First-principles data

Q: What does r²SCAN give for ordered Hf₀.₅Zr₂.₅N₂ (C2/m)?
A: The R at λ = 450 nm is 47 %, the R at λ = 550 nm is 55 %, the R at λ = 633 nm is 54 % and the R at λ = 650 nm is 54 %.

Q: What does r²SCAN give for LaAgGa₅ (P4/mmm)?
A: The R at λ = 450 nm is 65 %, the R at λ = 550 nm is 73 %, the R at λ = 633 nm is 72 % and the R at λ = 650 nm is 72 %.

Task: estimate the r²SCAN result for Ti₃GaB₄ (Pmmm).
Answer: R at λ = 450 nm 44 %, R at λ = 550 nm 51 %, R at λ = 633 nm 53 % and R at λ = 650 nm 54 %

Task: estimate the r²SCAN result for La2RhZnIn (P21/m).
Answer: R at λ = 450 nm 51 %, R at λ = 550 nm 53 %, R at λ = 633 nm 53 % and R at λ = 650 nm 53 %

Task: estimate the r²SCAN result for Sc₃Pd₂Au₂ (C2/m).
Answer: R at λ = 450 nm 41 %, R at λ = 550 nm 41 %, R at λ = 633 nm 47 % and R at λ = 650 nm 48 %

Task: estimate the r²SCAN result for YZrRh (P6̄2m).
Answer: R at λ = 450 nm 47 %, R at λ = 550 nm 41 %, R at λ = 633 nm 47 % and R at λ = 650 nm 48 %

Q: What does r²SCAN give for VWRuPt (Pmmm)?
A: The R at λ = 450 nm is 60 %, the R at λ = 550 nm is 62 %, the R at λ = 633 nm is 64 % and the R at λ = 650 nm is 64 %.

Q: What does r²SCAN give for ordered BaAu₂In₀.₅Al₁.₅ (P4̄m2)?
A: The R at λ = 450 nm is 62 %, the R at λ = 550 nm is 71 %, the R at λ = 633 nm is 69 % and the R at λ = 650 nm is 68 %.

Task: estimate the r²SCAN result for Mg₂Pd₃Zn₃ (Pmmm).
Answer: R at λ = 450 nm 45 %, R at λ = 550 nm 69 %, R at λ = 633 nm 81 % and R at λ = 650 nm 82 %

Task: estimate the r²SCAN result for LaPd₂Au₁₀ (Fmmm).
Answer: R at λ = 450 nm 52 %, R at λ = 550 nm 57 %, R at λ = 633 nm 58 % and R at λ = 650 nm 59 %

Q: What does r²SCAN give for Y₂PdS (Cmcm)?
A: The R at λ = 450 nm is 28 %, the R at λ = 550 nm is 46 %, the R at λ = 633 nm is 47 % and the R at λ = 650 nm is 47 %.

Q: What does r²SCAN give for YPt₂GaSi (P4/nmm)?
A: The R at λ = 450 nm is 41 %, the R at λ = 550 nm is 48 %, the R at λ = 633 nm is 56 % and the R at λ = 650 nm is 59 %.

Q: What does r²SCAN give for RuZn₃ (I4/mmm)?
A: The R at λ = 450 nm is 49 %, the R at λ = 550 nm is 46 %, the R at λ = 633 nm is 46 % and the R at λ = 650 nm is 47 %.

Task: estimate the r²SCAN result for Cu₈Zn₂Ga (C2/m).
Answer: R at λ = 450 nm 48 %, R at λ = 550 nm 71 %, R at λ = 633 nm 91 % and R at λ = 650 nm 92 %

Q: What does r²SCAN give for CrPdP (P6̄2m)?
A: The R at λ = 450 nm is 47 %, the R at λ = 550 nm is 48 %, the R at λ = 633 nm is 49 % and the R at λ = 650 nm is 49 %.

Task: estimate the r²SCAN result for La₇Co₂Sn₃ (Cmmm).
Answer: R at λ = 450 nm 50 %, R at λ = 550 nm 52 %, R at λ = 633 nm 52 % and R at λ = 650 nm 52 %

Task: estimate the r²SCAN result for La₃Ag₄Ga₄ (Immm).
Answer: R at λ = 450 nm 43 %, R at λ = 550 nm 50 %, R at λ = 633 nm 50 % and R at λ = 650 nm 50 %

Task: estimate the r²SCAN result for Ca₂Zn₃Al (Cm).
Answer: R at λ = 450 nm 60 %, R at λ = 550 nm 69 %, R at λ = 633 nm 67 % and R at λ = 650 nm 66 %

Task: estimate the r²SCAN result for TaNi₂Ir (P4/mmm).
Answer: R at λ = 450 nm 60 %, R at λ = 550 nm 64 %, R at λ = 633 nm 65 % and R at λ = 650 nm 64 %

Task: estimate the r²SCAN result for Ni₆AsTe₂ (I4mm).
Answer: R at λ = 450 nm 41 %, R at λ = 550 nm 50 %, R at λ = 633 nm 54 % and R at λ = 650 nm 55 %

Q: What does r²SCAN give for HoCu2In (Fm-3m)?
A: The R at λ = 450 nm is 41 %, the R at λ = 550 nm is 52 %, the R at λ = 633 nm is 48 % and the R at λ = 650 nm is 49 %.

Q: What does r²SCAN give for Mg₈PtGe₂ (C2/m)?
A: The R at λ = 450 nm is 67 %, the R at λ = 550 nm is 62 %, the R at λ = 633 nm is 59 % and the R at λ = 650 nm is 59 %.

Q: What does r²SCAN give for Zr₆NbAu₅ (Cmmm)?
A: The R at λ = 450 nm is 46 %, the R at λ = 550 nm is 52 %, the R at λ = 633 nm is 58 % and the R at λ = 650 nm is 59 %.

Q: What does r²SCAN give for Y₃Mg₃PdSi₂ (P6̄2m)?
A: The R at λ = 450 nm is 52 %, the R at λ = 550 nm is 49 %, the R at λ = 633 nm is 49 % and the R at λ = 650 nm is 50 %.

Task: estimate the r²SCAN result for Ca2RhCuIn (Imm2).
Answer: R at λ = 450 nm 51 %, R at λ = 550 nm 55 %, R at λ = 633 nm 55 % and R at λ = 650 nm 54 %

Task: estimate the r²SCAN result for HfZrGe (I4/mmm).
Answer: R at λ = 450 nm 48 %, R at λ = 550 nm 50 %, R at λ = 633 nm 52 % and R at λ = 650 nm 53 %

Task: estimate the r²SCAN result for LiCu2Si (Fm-3m).
Answer: R at λ = 450 nm 41 %, R at λ = 550 nm 15 %, R at λ = 633 nm 64 % and R at λ = 650 nm 76 %

Task: estimate the r²SCAN result for Zr₂RhIr₃Si₄ (P4̄m2).
Answer: R at λ = 450 nm 49 %, R at λ = 550 nm 49 %, R at λ = 633 nm 46 % and R at λ = 650 nm 47 %

Task: estimate the r²SCAN result for Mg₂NiPdAs₂ (Ibam).
Answer: R at λ = 450 nm 36 %, R at λ = 550 nm 31 %, R at λ = 633 nm 21 % and R at λ = 650 nm 19 %

Task: estimate the r²SCAN result for Ti₄PdAg (P4/mmm).
Answer: R at λ = 450 nm 58 %, R at λ = 550 nm 60 %, R at λ = 633 nm 61 % and R at λ = 650 nm 61 %

Q: What does r²SCAN give for ScHf₂Pd₃ (Imma)?
A: The R at λ = 450 nm is 27 %, the R at λ = 550 nm is 44 %, the R at λ = 633 nm is 56 % and the R at λ = 650 nm is 58 %.

Task: estimate the r²SCAN result for YCo4Al8 (I4/mmm).
Answer: R at λ = 450 nm 49 %, R at λ = 550 nm 45 %, R at λ = 633 nm 48 % and R at λ = 650 nm 49 %